| compound | space group | theory | remark | result | experiment |
|---|---|---|---|---|---|
| Mg6Ag10Zn | No. 162 | r2SCAN | - | imaginary dielectric function ε2 (interband only) at 3 eV 3.8; imaginary dielectric function ε2 (interband only) at 5 eV 2.8 | - |
| Ni6RuPt | No. 123 | r2SCAN | - | site-projected magnetic moment of Ru 1.65 μB; site-projected magnetic moment of Pt 0.29 μB | - |
| PdRu2O6 | No. 150 | r2SCAN | - | magnetization 0.001 T; spin polarization at the Fermi level -46 % | - |
| Nb3V8Pt | R3m | r2SCAN | - | energy width ΔE of the hyperbolic window 0.00 eV; avg. Im ε_inter for λ from 800 to 2500 nm 56 | - |
| MgNbZnIn | No. 47 | r2SCAN | - | Vzz at the In nucleus 15.2 ×10²¹ V/m²; asymmetry parameter η of the In EFG tensor 0.41; absolute value of eQV_zz/h at the indium nucleus 284 MHz; highest zero-field quadrupole resonance frequency of the In nuclei 46.8 MHz | - |
| AgRuO3 | R-3 | r2SCAN | elastically unstable | C15 0.0 GPa | - |
| Ni3Mn3Te2O16 | No. 8 | r2SCAN+U | - | magnetic moment per atom 0.38 μB per atom | - |
| LaEuSe2 | R-3m | HSE06 | - | calculated band gap 0.00 eV | - |
| Sc3RhC4 | No. 12 | r2SCAN | - | C11 371 GPa; C12 113 GPa; C13 103 GPa; C22 373 GPa; C23 102 GPa; C33 345 GPa | - |
| C19H17N | No. 4 | r2SCAN+rVV10 | - | cell volume per atom 9.2 Å^3/atom | - |
| Zn2GeF6 | No. 162 | r2SCAN | - | cell volume per atom 12.8 Å^3/atom | - |
| orthorhombic lanthanum lutetium oxide | - | r2SCAN | - | C11 267 GPa; C12 102 GPa; C13 118 GPa; C22 224 GPa; C23 105 GPa; C33 261 GPa | - |
| BaZn2(AsO4)2 | No. 14 | r2SCAN | - | bulk/shear modulus ratio 2.92; longitudinal elastic wave velocity (vl) 4.28 km/s; transverse sound velocity 2.08 km/s; average sound speed v_avg 2.33 km/s; θD 276 K; theoretical minimum κL 0.74 W/mK | - |
| Sr2Ga5Sn | No. 63 | r2SCAN | - | Sr 4d partial density of states at the Fermi level per eV per Sr atom 0.29; Ga 4s partial density of states at the Fermi level per eV per Ga atom 0.057; Ga 4p partial density of states at the Fermi level per eV per Ga atom 0.22; Sn 5s partial density of states at the Fermi level per eV per Sn atom 0.045; Sn 5p partial density of states at the Fermi level per eV per Sn atom 0.29 | - |
| MgZn2-type ScOs2 | - | r2SCAN | - | imaginary dielectric function ε2 (interband only) at 3 eV 19; imaginary dielectric function ε2 (interband only) at 5 eV 11 | - |
| C10H11ClO3 | Cc | r2SCAN+rVV10 | - | me* at 8° from a 4.3 m0; electron effective mass at 8° from the normal to the ab plane 26 m0; me* along b 38 m0 | - |
| NiAs-type ZrTe | P63/mmc | r2SCAN | - | L* 76; a* value 0.00; b* (CIELAB color) 3; chroma in the CIE L*a*b* colour space 3 | - |
| InTi2Cl8 | No. 12 | r2SCAN+U+rVV10 | - | spacing between the uppermost valence band and the next one of like spin 1.66 eV | - |
| Yb4OCl6 | No. 186 | r2SCAN shifted to the HSE06 gap | - | refractive index at 589 nm (E ⊥ c) 1.99; RI at 589 nm (along c) 2.03 | - |
| In2Zr2TiS6 | No. 12 | r2SCAN | - | mean In Bader volume 27.2 Å3; mean Zr Bader volume 12.7 Å3; mean Ti Bader volume 10.1 Å3; mean S Bader volume 27.1 Å3 | - |
| C10H10F2N6O6 | No. 14 | r2SCAN+rVV10 shifted to the HSE06 gap | - | refractive index in the long-wavelength limit 1.75; high-frequency relative permittivity 3.07; real refractive index (589 nm) 1.80; birefringence Δn at long wavelengths 0.514; double refraction for 589 nm light 0.584; Abbe's number 21 | - |
| PdPtF6 | No. 148 | r2SCAN | - | magnetization 0.22 T | saturation moment per atom = 0.212 μB (LiSbF6 type, 4.2 K, magnetization vs 1/H) |
| AgScSi2O6 | No. 15 | r2SCAN | - | nearest-neighbour Si–O distance 1.60 Å; nearest-neighbour Sc–O distance 2.03 Å; nearest-neighbour Ag–O distance 2.49 Å | - |
| YCo2Ga5 | Immm | r2SCAN | - | imaginary dielectric function ε2 (interband only) at 3 eV 15; imaginary dielectric function ε2 (interband only) at 5 eV 11 | - |
| Cs3Ag2CdBr9 | No. 164 | r2SCAN+rVV10 | - | reflection dip wavelength λ_dip 560 nm; reflectivity at the dip wavelength 1 % | - |
| silver pyrotungstate | No. 2 | r2SCAN | - | hole effective mass at 2° from [01−1] 1.4 m0; hole effective mass at 11° from [111] 3.7 m0; hole effective mass mh* at 13° from the (100) normal 12 m0 | - |
| ScRh5In4 | No. 123 | r2SCAN | - | imaginary dielectric function ε2 (interband only) at 0.5 eV 29; imaginary dielectric function ε2 (interband only) at 0.75 eV 38; imaginary dielectric function ε2 (interband only) at 1 eV 32; imaginary dielectric function ε2 (interband only) at 1.25 eV 23; imaginary dielectric function ε2 (interband only) at 1.5 eV 18; imaginary dielectric function ε2 (interband only) at 2 eV 16 | - |
| Mg5NiAg6 | No. 71 | r2SCAN | - | ΔHf -0.12 eV per atom | - |
| HgGeSe | No. 31 | r2SCAN+rVV10 | - | Vzz at the Ge nucleus -6.63 ×10²¹ V/m²; asymmetry parameter η of the Ge EFG tensor 0.54; absolute value of eQV_zz/h at the germanium nucleus 31.4 MHz; highest zero-field quadrupole resonance frequency of the Ge nuclei 5.11 MHz; Vzz at the Se nucleus -7.52 ×10²¹ V/m²; asymmetry parameter η of the Se EFG tensor 0.84 | - |
| ScZr2Ni3Al3 | No. 38 | r2SCAN | - | bulk elastic modulus 137 GPa | - |
| Ti4VGe3 | No. 140 | r2SCAN | - | Ti 3d partial density of states at the Fermi level per eV per Ti atom 0.76; V 3d partial density of states at the Fermi level per eV per V atom 0.84; Ge 4s partial density of states at the Fermi level per eV per Ge atom 0.005; Ge 4p partial density of states at the Fermi level per eV per Ge atom 0.066 | - |
| Ba3Tc2O9 | No. 166 | r2SCAN | - | mean-field transition temperature TMF 399 K; Weiss temperature 399 K; magnon band width 429 meV | - |